Simulation summary

r2SCAN+rVV10 run on I-42d ZnSiAs2(100) on Cmc21 SrBi2Ta2O9(100) finished: minimum atom–atom distance between film and substrate = 1.62 Å, potential step due to the interface dipole = -1.07 eV
r2SCAN+rVV10 run on NiO (100) covered by hexagonal NbN (10-12) finished: minimum atom–atom distance between film and substrate = 2.03 Å, potential step due to the interface dipole = 0.02 eV
r2SCAN+rVV10 run on Sb2Se3 (100) covered by Nb4AlC3 (0001) finished: minimum atom–atom distance between film and substrate = 2.54 Å, potential step due to the interface dipole = -0.12 eV
r2SCAN+rVV10 run on Pm-3m ScAl3(100) on Ibam SiSe2(110) finished: minimum atom–atom distance between film and substrate = 2.76 Å, potential step due to the interface dipole = 0.08 eV
r2SCAN+rVV10 run on K2S3 (110) covered by AcH2 (111) finished: minimum atom–atom distance between film and substrate = 2.80 Å, potential step due to the interface dipole = -0.26 eV
r2SCAN+rVV10 run on P63/mmc Ti3Al(0001) on P-3m1 ZrSe2(0001) finished: minimum atom–atom distance between film and substrate = 2.47 Å, potential step due to the interface dipole = -0.90 eV
r2SCAN+rVV10 run on HfO2 (010) (Pbca) covered by Hf3Ge2 (100) finished: minimum atom–atom distance between film and substrate = 2.04 Å, potential step due to the interface dipole = -0.24 eV
r2SCAN+rVV10 run on CsO (011) covered by Pd2B (010) finished: minimum atom–atom distance between film and substrate = 2.37 Å, potential step due to the interface dipole = 3.13 eV
r2SCAN+rVV10 run on Cu3TaTe4 (100) covered by HoMg (100) finished: minimum atom–atom distance between film and substrate = 2.62 Å, potential step due to the interface dipole = -1.10 eV
r2SCAN+rVV10 run on CaO (100) covered by PtAl (100) finished: minimum atom–atom distance between film and substrate = 1.93 Å, potential step due to the interface dipole = 2.99 eV
r2SCAN+rVV10 run on cubic SrZrO3 (110) covered by A15 W (110) finished: minimum atom–atom distance between film and substrate = 1.89 Å, potential step due to the interface dipole = 1.40 eV
r2SCAN+rVV10 run on SrMnO3 (111) covered by Hf (0001) finished: minimum atom–atom distance between film and substrate = 1.89 Å, potential step due to the interface dipole = 1.03 eV
r2SCAN+rVV10 run on AgIn5Se8 (001) covered by Fe3Si (110) finished: minimum atom–atom distance between film and substrate = 2.30 Å, potential step due to the interface dipole = -0.52 eV
r2SCAN+rVV10 run on Ca3Ti2O7 (110) covered by trigonal GeO2 (10-10) finished: minimum atom–atom distance between film and substrate = 1.75 Å
r2SCAN+rVV10 run on hexagonal BN (0001) covered by Pd3S (001) finished: minimum atom–atom distance between film and substrate = 2.35 Å, potential step due to the interface dipole = 0.42 eV
r2SCAN+rVV10 run on Fm-3m Pt(110) on Pnma Sb2S3(100) finished: minimum atom–atom distance between film and substrate = 2.25 Å, potential step due to the interface dipole = 0.38 eV
r2SCAN+rVV10 run on Gd2O3 (110) covered by ZrIr3 (110) finished: minimum atom–atom distance between film and substrate = 2.02 Å, potential step due to the interface dipole = 2.47 eV
r2SCAN+rVV10 run on Cmcm NiB(111) on P-4m2 Ga2AsP(100) [zincblende (110)] finished: minimum atom–atom distance between film and substrate = 1.94 Å, potential step due to the interface dipole = 0.59 eV
r2SCAN+rVV10 run on Ba4As2O (001) covered by Sb (0001) finished: minimum atom–atom distance between film and substrate = 3.56 Å, potential step due to the interface dipole = 1.48 eV
r2SCAN+rVV10 run on NaInSe2 (10-14) covered by Zr3Te (110) finished: minimum atom–atom distance between film and substrate = 2.58 Å, potential step due to the interface dipole = 0.00 eV
r2SCAN+rVV10 run on AgGaTe2 (101) covered by Bi3Se4 (0001) finished: minimum atom–atom distance between film and substrate = 2.82 Å, potential step due to the interface dipole = -0.09 eV
r2SCAN+rVV10 run on Fm-3m NdTe(100) on P63/mmc MoSe2(0001) finished: minimum atom–atom distance between film and substrate = 2.99 Å, potential step due to the interface dipole = -1.38 eV
r2SCAN+rVV10 run on ScAlN2 (010) [wurtzite (10-10)] covered by CuAl2 (110) finished: minimum atom–atom distance between film and substrate = 1.85 Å, potential step due to the interface dipole = 2.77 eV
r2SCAN+rVV10 run on P-6m2 WC(11-20) on R-3c Al2O3(01-12) finished: minimum atom–atom distance between film and substrate = 2.10 Å, potential step due to the interface dipole = 0.68 eV